Simulation summary

triclinic K2 O12 Sr2 W3 [P1, no. 1] was studied in r2SCAN, where its mean atomic volume equals 20 Å3/atom.

orthorhombic F5 Lu1 Rb1 Tl1 [C222₁, no. 20] was studied in PBE, where its mean atomic volume equals 19 Å3/atom.

orthorhombic Co1 Si1 Ti1 [Pnma, no. 62] was studied in r2SCAN, where its density equals 5.80 g/cm³, its ΔE vs. competing phases equals -39 meV atom⁻¹, its cohesion energy equals 5.46 eV/atom and its DOS at E_F equals 0.45 per eV per atom.

orthorhombic Ca(N₃)₂ (calcium azide) [Fddd, no. 70] was studied in HSE06, where its calculated smallest direct band-gap energy E_g,dir equals 4.80 eV.

monoclinic Ag1 Cs1 Cu1 F6 [C2/c, no. 15] was studied in r2SCAN, where its mean atomic volume equals 16 Å3/atom.

Within PBEsol, fully quasi-harmonic, trigonal In4 Pt5 Sc2 [P3m1, no. 156] is found to have a direction-averaged CLTE (PBEsol, full QHA, T = 300 K) of 15.3 ppm/K.

anatase titanium dioxide [I4₁/amd, no. 141] was studied in r²SCANh, where its magnetization M equals 0.0 Bohr magnetons per atom.

Within r²SCAN+rVV10, BeHF [P-1] is found to have a magnetization M of 0.0 Bohr magnetons per atom.